{"formula": "α-cristobalite SiO2(101) with 4.9 single silanols per nm²", "case": "band of the bend of OH bonded to Si (mixed with the Si-O stretch of OH bonded to Si; the 3rd highest in wavenumber of 4 such; one mode per cell) at the reacting site after the step O-H* + Si(nPr)(OMe)3 → O-Si(nPr)(OMe)2* + MeOH, 1.6 nm² cell", "xc": "PBEsol", "remark": "not checked against measurements; the product may have lower forms; rough, from few k-points", "infrared intensity (per cell, summed over both in-plane directions) [km/mol]": 4.2}
{"formula": "interstitial H in amorphous Sn-Zn-O with an Sn/Zn atomic ratio of 1/2", "case": "charge +1, as a hydroxyl whose O is bonded to Sn at 2.12 Å, Zn at 2.12 Å, Zn at 2.30 Å, with the next O 1.66 Å from H", "xc": "r²SCAN", "remark": "a learned potential made the glass; this method's wavenumbers just missed their lab check", "harmonic O-H stretch wavenumber [cm-1]": 2928, "O-H bond length [Å]": 1.005, "Bader charge of H [e]": 0.61}
{"formula": "orthorhombic ordered Mg0.5Zn0.5O", "sg": "No. 26", "case": "Pb_Mg defect, an ordered alloy", "xc": "r2SCAN with HSE06 band edges", "remark": "spin-orbit coupling matters here, and is left out; the host's gap may be too narrow", "transition level above valence band (+1/0) [eV]": 1.97, "transition level below conduction band (+1/0) [eV]": 1.90}
{"formula": "SiHCl3* → SiCl3* + H* on the Si-terminated NbSi2(10-12) surface with 7.8 CH3/nm² preadsorbed", "case": "1.53 nm² cell", "xc": "harmonic transition-state theory on r2SCAN+rVV10//rev-vdW-DF2", "remark": "the same calculation in rev-vdW-DF2 missed its lab check on clean surfaces' barriers; the surface itself rearranges; the layer rearranges into a higher form than its reference, and a lower one may exist; may include a further rebuilding of the surface; the saddle is mainly another motion than the bond's breaking; may be too fast, as any rise to the separated fragments isn't counted", "log10 of the forward rate constant in s⁻¹ (200 °C)": -1.1, "log10 of the forward rate constant in s⁻¹ (300 °C)": 1.2, "log10 of the forward rate constant in s⁻¹ (400 °C)": 2.7, "log10 of the reaction probability per collision from the gas (300 °C, if the layer doesn't block it)": -12.4}
{"formula": "amorphous indium gallium zinc oxide with an atomic ratio of In:Ga:Zn = 4:1:1", "case": "Zn atom (bonded to 4 O; 3.44 Å from the defect) at an O vacancy (charge 0; the missing O was bonded to 3 In; nearest metals In at 1.7 Å, In at 2.1 Å, In at 2.5 Å, In at 3.1 Å and In at 3.1 Å)", "xc": "r²SCAN", "remark": "such values missed their lab check; a learned potential made the glass; it may ionize in a larger cell", "quadrupole coupling C_Q of ⁶⁷Zn [MHz]": -23.5, "field-gradient asymmetry η": 0.51}
{"formula": "amorphous Ga-Zn-O with Ga:Zn = 5:1", "case": "Ga atom (bonded to 4 O at 1.83 to 1.87 Å) (the higher in coupling of 2 such), defect-free, quenched sample 8", "xc": "r²SCAN", "remark": "such values missed their lab check; a learned potential made the glass", "quadrupole coupling C_Q of ⁷¹Ga [MHz]": 19.6, "field-gradient asymmetry η": 0.59}
{"formula": "amorphous In-Ga-O with In:Ga = 1:5", "case": "Ga atom (bonded to 4 O; 3.49 Å from the defect) at an O vacancy (charge 0; the missing O was bonded to 3 Ga; nearest metals Ga at 1.4 Å, Ga at 1.8 Å, Ga at 2.2 Å, Ga at 3.4 Å and Ga at 3.4 Å)", "xc": "r²SCAN", "remark": "not checked against measurements; a learned potential made the glass; with the core hole its sign may differ", "initial-state Ga 1s binding-energy shift (relative to its element's mean in the defect-free film) [eV]": 0.37, "initial-state Ga 1s binding-energy shift (relative to the same atom without the defect) [eV]": 0.54}
{"formula": "Ge monovacancy near the interface between Al2O3 and Ge(001)", "case": "4.7 Å into the Ge from interface 1, the upper (001) face of Ge against Al2O3, at a site bonded to 4 Ge, Fermi level at the VBM of Ge, against Ge", "xc": "r²SCAN", "remark": "one site in one model; not converged with the cell's size; not checked against measurements", "formation energy (charge 0) [eV]": 2.58, "formation energy (charge -1) [eV]": 2.48, "formation energy (charge -2) [eV]": 2.22, "formation energy (charge -3) [eV]": 2.63}
{"formula": "bare GaN (10-10) substrate", "case": "surface Ga atom (bonded to 3 N, and to F of the adsorbate; 0.1 Å below the adsorbate-free surface's top heavy atom) beside intact adsorbed XeF2, coverage 1.01 per nm²", "xc": "r2SCAN ΔSCF on r2SCAN+rVV10 geometries", "remark": "its lab check passed, but had no case like this; its calibration, in a metal, may not carry over; at best metastable, as a reacted form is lower", "core-level Ga 2p3/2 binding energy (from the vacuum level of the adsorbate-free surface, calibrated to one measured line) [eV]": 1121.88}
{"formula": "β-Si3N4", "sg": "P63/m", "case": "B on Si's site next to Mg on Si's site, charge -2, spin 1/2, about Cs symmetry, nucleus: Si with 4 N at 1.72 to 1.74 Å, 1.74 Å from the atom with the most spin", "xc": "PBEsol on HSE06 geometries", "net spin on the atom (in its Voronoi cell) [electrons]": 0.015}
{"formula": "RuOF4 adsorbed on Ru(0001) precovered with 11.8 F per nm²", "case": "1.02 nm² cell", "xc": "rev-vdW-DF2", "net Bader charge on the adsorbate [e]": 0.03, "work function change on adsorption [eV]": 0.14, "highest harmonic wavenumber of the adsorbate [cm-1]": 1061}
{"formula": "a single Sn adatom on W(100)", "xc": "transition-state theory on RPBE with r2SCAN+rVV10's prefactor", "remark": "the same calculation in r2SCAN+rVV10 missed its lab check on barriers", "rate per path of hopping in the easiest direction (25 °C) [s⁻¹]": 2.4e-05, "rate per path of hopping in the easiest direction (100 °C) [s⁻¹]": 0.072, "rate per path of hopping in the easiest direction (250 °C) [s⁻¹]": 650, "rate per path of hopping in the easiest direction (400 °C) [s⁻¹]": 100000}
{"formula": "monoclinic hafnium(IV) oxide", "case": "Si_Hf–N_i pair, charge +2, spin 1/2, about C1 symmetry, nucleus: O with 3 Hf at 2.05 to 2.13 Å, 2.51 Å from the atom with the most spin", "xc": "DD-PBE0 on HSE06 geometries", "remark": "the sign means little, as η is near 1", "quadrupole coupling eQVzz/h of ¹⁷O [MHz]": 0.48}
{"formula": "GeO2 in non-crystalline form", "case": "reaction Ge-O + CH3OH → Ge-OCH3 + H-O of one molecule with one Ge-O bond, at one 1.76 Å bond picked as typical, with the attacked Ge bonded to 4 O, and the leaving O to 2 Ge at an angle of 116° to the bond, with the molecule beside it, before it reacts", "xc": "r2SCAN+rVV10", "remark": "a learned potential made the glass", "Bader charge of the attacked Ge [e]": 2.52, "Bader charge of the leaving O [e]": -1.22, "Bader charge of the molecule's O [e]": -1.22, "Bader charge of the transferred H [e]": 0.65}
{"formula": "amorphous In-Zn-O with In:Zn = 1:3", "case": "O atom (bonded to 1 In and 3 Zn; 2.56 Å from the defect) at an O vacancy with one H 2.2 Å away (charge -1; as H on metal; the missing O was bonded to 1 In and 3 Zn; the metals nearest to the vacant site are Zn at 1.6 Å, In at 1.9 Å, Zn at 2.1 Å, Zn at 2.2 Å and Zn at 3.2 Å)", "xc": "r²SCAN", "remark": "not checked against measurements; a learned potential made the glass; the structure isn't a minimum in HSE06; it may ionize in a larger cell; metals trap two of the electrons, and in HSE06 such forms are almost never as stable as charge +1; without the cell's charged background, about 0.2 eV higher per unit of positive charge; with the core hole its sign may differ", "initial-state O 1s binding-energy shift (relative to its element's mean in the defect-free film) [eV]": -0.17, "initial-state O 1s binding-energy shift (relative to the same atom without the defect) [eV]": -0.18}
{"formula": "rutile GeO2 (P42/mnm) doped with Ta on 6.25% of the Ge sites (2.2×10²¹ cm⁻³)", "case": "periodic array of neutral dopants, at the undoped r2SCAN lattice, no spin-orbit coupling", "xc": "r²SCAN", "remark": "not checked against measurements; dopant states pin the Fermi level, so the carrier count is an estimate", "mean energy of the minority-spin Ta d level in the conduction band (above the valence band edge) [eV]": 5.00, "bottom of the minority-spin Ta d level in the conduction band (above the valence band edge) [eV]": 4.47, "top of the minority-spin Ta d level in the conduction band (above the valence band edge) [eV]": 5.53, "filling of the minority-spin Ta d level in the conduction band [%]": 0.0, "share on Ta of the minority-spin Ta d level in the conduction band [%]": 60}
{"formula": "bond-breaking step that turns adsorbed AlF2 into adsorbed AlF plus fluorine adatom on Al/Ru-terminated RuAl(110)", "xc": "harmonic transition-state theory on r2SCAN+rVV10//rev-vdW-DF2", "remark": "the same calculation in rev-vdW-DF2 missed its lab check on barriers; the slab's lower magnetic state isn't used", "log10 of the forward rate constant in s⁻¹ (200 °C)": 8.6, "log10 of the forward rate constant in s⁻¹ (300 °C)": 9.4, "log10 of the forward rate constant in s⁻¹ (400 °C)": 9.9, "log10 of the backward rate constant in s⁻¹ (300 °C, per site at unit coverages)": 12.8}
{"formula": "gas-phase ion-pair formation e⁻ + PMe2(OiPr) → PMe(OiPr)⁺ + CH3⁻ + e⁻", "xc": "PBE0-D3(BJ)//ωB97X-D3(BJ)", "remark": "not checked against measurements", "thermochemical threshold energy at 0 K [eV]": 9.98}
{"formula": "amorphous indium gallium zinc oxide with an atomic ratio of In:Ga:Zn = 10:1:1", "case": "O atom (bonded to 3 In; to 3 In and 1 Zn without the defect; 2.74 Å from the defect) at an O vacancy holding one H (charge -1; as H on metal; the missing O was bonded to 3 In; nearest metals In at 1.8 Å, In at 2.2 Å, In at 2.2 Å, In at 2.9 Å and In at 3.6 Å)", "xc": "r²SCAN", "remark": "not checked against measurements; a learned potential made the glass; it may ionize in a larger cell; metals trap two of the electrons, and in HSE06 such forms are almost never as stable as charge +1; without the cell's charged background, about 0.2 eV higher per unit of positive charge; with the core hole its sign may differ", "initial-state O 1s binding-energy shift (relative to its element's mean in the defect-free film) [eV]": -0.10, "initial-state O 1s binding-energy shift (relative to the same atom without the defect) [eV]": -0.35}
{"formula": "amorphous In-Zn-O with In:Zn = 1:1", "case": "O atom (bonded to 2 In and 1 Zn; to 3 In and 1 Zn without the defect; 3.65 Å from the defect) at interstitial H (charge +1; as a hydroxyl; nearest metals Zn at 2.5 Å, Zn at 2.6 Å, Zn at 2.6 Å, In at 2.6 Å and In at 2.8 Å)", "xc": "r²SCAN", "remark": "not checked against measurements; a learned potential made the glass; without the cell's charged background, about 0.2 eV higher per unit of positive charge; with the core hole its sign may differ", "initial-state O 1s binding-energy shift (relative to its element's mean in the defect-free film) [eV]": -0.32, "initial-state O 1s binding-energy shift (relative to the same atom without the defect) [eV]": -0.47}
{"formula": "initially clean buckled-dimer Si(100)-p(2×2) with 10.2 Cl atoms added per nm²", "case": "one impact of a neutral 25 eV H atom, incident along the normal, aimed at a point 0.1 Å from the highest Si atom, on a line that passes 1.85 Å from Cl 1.0 Å above the top and 0.10 Å from Si at the top, slab at 0 K, depths below the host's highest atom, negative above it", "xc": "r2SCAN molecular dynamics", "remark": "the pseudopotentials make the closest collision's repulsion too low; one trajectory, not a mean", "kinetic energy of the projectile (at 5.5 fs) [eV]": 17.82, "kinetic energy of the projectile (at 6.6 fs) [eV]": 21.11, "kinetic energy of the projectile (at 7.5 fs) [eV]": 21.72, "kinetic energy of the projectile (at 8.5 fs) [eV]": 21.99, "kinetic energy of the projectile (at 9.5 fs) [eV]": 22.04}
{"formula": "Si0.5Ge0.5(100)-p(2×2) buckled dimers + 4.9 Cl/nm² (adsorbed on the bare surface)", "case": "1.23 nm² cell", "xc": "r2SCAN+rVV10", "remark": "from a provisional projection; one random arrangement of the alloy", "mean Cl-Si ICOHP (added Cl bonded to 1 Si) [eV]": -7.22, "mean Cl-Si bond order ICOBI (added Cl bonded to 1 Si)": 0.91}
{"formula": "ordered Hf0.5Zr0.5O2", "sg": "No. 7", "case": "La_Zr–W_Hf pair, polar orthorhombic phase, Hf and Zr in alternate (001) planes, charge -1, spin 1, about C1 symmetry", "xc": "DD-PBE0 on HSE06 geometries", "net spin on all the Hf atoms [electrons]": 0.03, "net spin on all the La atoms [electrons]": 0.01, "net spin on all the O atoms [electrons]": 0.43, "net spin on all the W atoms [electrons]": 1.49, "net spin on all the Zr atoms [electrons]": 0.05}
{"formula": "beta-gallium sesquioxide", "sg": "No. 12", "case": "Li_Ga–Zr_Ga pair, charge 0, spin 1/2, on the Ga site with 4 O at a mean 1.84 Å and the Ga site with 6 O at a mean 2.00 Å, about C1 symmetry, nucleus: Li with 4 O at 1.86 to 1.94 Å, part of the defect, 1.94 Å from the atom with the most spin", "xc": "HSE06", "isotropic ⁷Li hyperfine coupling a [MHz]": -2.94, "axial ⁷Li hyperfine coupling b (A∥ = a + 2b) [MHz]": 2.86, "quadrupole coupling eQVzz/h of ⁷Li [MHz]": -0.16, "net spin on the atom (in its Voronoi cell) [electrons]": -0.003, "net p spin on the atom (in its PAW sphere) [electrons]": -0.001}
{"formula": "diamond(111):H", "case": "reaction NH2(g) + H* → NH3(g) (abstraction by a radical) at a surface C atom, 0.88 nm² cell", "xc": "r2SCAN+rVV10", "N-H distance at the transition state (a bond that the reaction forms) [Å]": 1.40, "C-H distance at the transition state (a bond that the reaction breaks) [Å]": 1.26, "lower bound on the transition state's imaginary frequency [cm-1]": 1011}
{"formula": "amorphous Ga-Zn oxide (Ga:Zn = 1:1)", "case": "Ga atom (bonded to 5 O; to 4 O without the defect; 2.39 Å from the defect) at an O vacancy (charge +2; the missing O was bonded to 1 Ga and 2 Zn; nearest metals Zn at 1.9 Å, Ga at 2.4 Å, Zn at 2.4 Å, Ga at 2.7 Å and Zn at 2.8 Å)", "xc": "r²SCAN", "remark": "such values missed their lab check; a learned potential made the glass", "quadrupole coupling C_Q of ⁷¹Ga [MHz]": -24.0, "field-gradient asymmetry η": 0.50}
{"formula": "monoclinic ZrO2", "sg": "P21/c", "case": "N on O's site next to N on O's site, in its lowest form at each charge", "xc": "DD-r2SCAN", "remark": "not checked against measurements", "transition level above valence band (+4/+3) [eV]": 1.79, "pressure coefficient of the transition level's height above the valence band (+4/+3) [meV/GPa]": -19, "pressure coefficient of the transition level's depth below the conduction band (+4/+3) [meV/GPa]": 21}
{"formula": "H_i near the h-BN/1L-WSe2 interface", "case": "3.3 Å into the h-BN from interface 2, bonded to 1 N at charge +1, bonded to 2 B at charge -1", "xc": "TASK", "remark": "one site in one model; includes a wider rearrangement of the stack; not converged with the cell's size; the same calculation in HSE06 missed its lab check", "transition level above valence band of monolayer WSe2 (+1/-1) [eV]": 1.29}
{"formula": "adsorbed CH3CCH on Al-terminated NiAl(100)", "xc": "RPBE//rev-vdW-DF2", "remark": "the same calculation in rev-vdW-DF2 missed its lab check", "adsorption energy (negative if bound) [eV]": -2.15, "formation energy (against CH4(g) and H2(g)) [eV]": 2.82}
{"formula": "CH3F* → CH3* + F* on Al/Cu-terminated η2-CuAl(001) (axes b < c < a)", "xc": "RPBE//rev-vdW-DF2", "activation barrier from the adsorbed reactant [eV]": 0.37, "energy of the transition state relative to the gas-phase reactant [eV]": 0.40}
{"formula": "the reaction CH3CH(CH3)OH* → CH3CH(CH2)OH* + H* on Mo(110) precovered with 2.3 acac per nm²", "case": "1.75 nm² cell, acac: acetylacetonate", "xc": "harmonic transition-state theory on RPBE//rev-vdW-DF2", "remark": "the layer has a lower arrangement that the search missed; any barrier to entering the layer is left out; may be too fast, as any rise to the separated fragments isn't counted", "log10 of the reaction probability per collision from the gas (300 °C, if the layer doesn't block it)": -19.6}
{"formula": "4H-carborundum", "case": "N_C–O_C pair, on the hexagonal site of C and the hexagonal site of C, net spin 0 μB at charge +3 and 1 μB at charge +2", "xc": "HISS", "remark": "the pair isn't bound at some charges; such values missed their lab check", "vertical emission energy if radiative (electron capture at charge +3) [eV]": 1.14, "vertical photoionization energy (electron release from charge +2) [eV]": 3.02, "vertical emission energy if radiative (hole capture at charge +2) [eV]": 0.66, "vertical photoionization energy (hole release from charge +3) [eV]": 2.54}